First-principles data

We ran r²SCAN + one-dimensional multiphonon theory with HSE06 coupling on a B–vacancy defect pair (B_{Si}–V_{C}) in 4H-silicon carbide in P6_3mc, no. 186 (C on h and Si on k, m = 0 μB at charge +1, m = 1 μB at charge 0, q = +1 in a metastable configuration) (remark: other routes probably dominate; such values missed their lab check badly, and real capture can be far faster) and found that its electron trapping cross-section at room temperature, direct multiphonon mechanism, trap charge +1 before capture is 1.1e-14 cm² and its direct NMP hole capture cross section, 300 K, charge state 0 is 1e-22 cm².
We ran r²SCAN + one-dimensional multiphonon theory with HSE06 coupling on a F–H defect pair (F_{O}–H_{i}) in monoclinic hafnia in P2_1/c, no. 14 (oxygen site having 3 hafnium neighbours, mean distance 2.08 Å, excess of spin-up over spin-down worth 0 μB at charge 0 and 1 μB at charge -1) (remark: one charge is never the lowest (negative U); one charge would lose its carrier to a band; from an extrapolated curve; such values missed their lab check badly, and real capture can be far faster) and found that its electron trapping cross-section at room temperature, direct multiphonon mechanism, trap charge 0 before capture is 8e-19 cm².
When a Ge–vacancy defect pair (Ge_{Si}–V_{Si}) in c-silicon (spin state with total moment 0 μB for defect charge 0 and 1 μB for defect charge -1, metastable form of the defect at charge -1) is calculated with HSE06 + one-dimensional multiphonon theory (remark: the spin is unsure; from an extrapolated curve; other routes probably dominate; such values missed their lab check badly, and real capture can be far faster), the direct NMP hole capture cross section, 300 K, charge state -1 is 5.7e-22 cm², the direct NMP hole capture cross section, 450 K, charge state -1 is 6.9e-20 cm², the hole capture coefficient Cp at room temperature by direct multiphonon capture, initial charge state -1 is 8.8e-15 cm³/s and the thermal activation energy of σp near 300 K, hole capture by the defect in charge state -1 is 0.33 eV.
We ran r²SCAN + one-dimensional multiphonon theory with HSE06 coupling on an interstitial H atom in beta-silicon nitride (spin state with total moment 0 μB for defect charge +1 and 1 μB for defect charge 0, metastable form of the defect at charge 0) (remark: one charge is never the lowest (negative U); from an extrapolated curve; other routes probably dominate; near or past the s-wave limit, so it only shows fast capture; such values missed their lab check badly, and real capture can be far faster) and found that its electron trapping cross-section at room temperature, direct multiphonon mechanism, trap charge +1 before capture is 2.3e-15 cm².
When an Ag-for-Ga substitution in wurtzite gallium(III) nitride (spin state with total moment 1 μB for defect charge -1 and 0 μB for defect charge -2, metastable form of the defect at charge -1) is calculated with HISS + one-dimensional multiphonon theory with HSE06 coupling (remark: from an extrapolated curve; other routes probably dominate; depends on where the coupling is taken; such values missed their lab check badly, and real capture can be far faster), the direct NMP hole capture cross section, 300 K, charge state -2 is 6.3e-23 cm².
When Ga on Zn's site next to a vacancy of O in InGaZnO4 in P2/m (with its cations ordered, on the O site with 3 In + 1 Zn neighbours at a mean 2.12 Å, net spin 1 μB at charge +2 and 0 μB at charge +1, in a metastable form at charge +1) is calculated with HSE06 + one-dimensional multiphonon theory (remark: one charge is never the lowest (negative U); the pair isn't bound at some charges; one vibration describes it poorly; such values missed their lab check badly, and real capture can be far faster), the direct NMP hole capture cross section, 300 K, charge state +1 is 1.7e-21 cm², the direct NMP hole capture cross section, 150 K, charge state +1 is 7.8e-23 cm², the direct NMP hole capture cross section, 450 K, charge state +1 is 8.5e-21 cm², the hole capture coefficient Cp at room temperature by direct multiphonon capture, initial charge state +1 is 1.4e-14 cm³/s and the thermal activation energy of σp near 300 K, hole capture by the defect in charge state +1 is 0.11 eV.